DFT results

At the GGA-PBEsol level, Y<sub>2</sub>GaSi<sub>2</sub> (P4/mbm, tetragonal) shows a volume of 19.8 Å³ per atom.
At the rSCAN level, YIn<sub>3</sub>N<sub>4</sub> (P-43m, cubic) shows a volume of 16.1 Å³ per atom.
According to PBEsol+D3, CsRb<sub>2</sub>SbF<sub>6</sub> (R3, rhombohedral) has a volume of 20.4 Å³ per atom.
According to r²SCAN, HfPdPtAu (F222, orthorhombic) has a volume of 16.6 Å³ per atom.
At the SCAN+rVV10 level, ordered Hg<sub>0.5</sub>Zn<sub>0.5</sub>Se (R3m, rhombohedral) shows a volume of 25.4 Å³ per atom.
According to r²SCAN, MgZrIrCo (F-43m, cubic) (under biaxial strain of -1.5% in the (110) plane) has a volume of 15.2 Å³ per atom.
At the GGA-PBEsol level, Sc<sub>2</sub>AlN<sub>3</sub> (I4/mmm, tetragonal) shows a volume of 10.3 Å³ per atom.
At the GGA-PBEsol level, SiSeS (I2<sub>1</sub>2<sub>1</sub>2<sub>1</sub>, orthorhombic) shows a volume of 23.6 Å³ per atom.
At the GGA-PBEsol level, Mg<sub>2</sub>Cd<sub>3</sub>SeS<sub>4</sub> (Cm, monoclinic) shows a volume of 24.5 Å³ per atom.
According to HSE, RuNi<sub>2</sub>AgAl<sub>4</sub> (P4/mmm, tetragonal) has a volume of 13.2 Å³ per atom.
At the r²SCAN level, HfTiAg2 (P4mm) shows a volume of 18.1 Å³ per atom.
According to GGA-PBEsol, LuAg<sub>2</sub>In (I4/mmm, tetragonal) has a volume of 19.7 Å³ per atom.
According to DFT-LDA, InSn (P4/mmm, tetragonal) (-1% [100] uniaxial strain) (remark: doubtful: the k-mesh, or the interpolation on it, may be too coarse) has a volume of 25.4 Å³ per atom.
At the GGA-PBEsol level, Mg4SSe3 (Pm-3m) (-1.5% uniaxial strain along [001]) shows a volume of 19.4 Å³ per atom.
According to r2SCAN+SOC, RbMgAsBr<sub>5</sub>Cl (P1, triclinic) has a volume of 34.3 Å³ per atom.
At the GGA-PBEsol level, NbW2CN2 (Amm2) shows a volume of 10.4 Å³ per atom.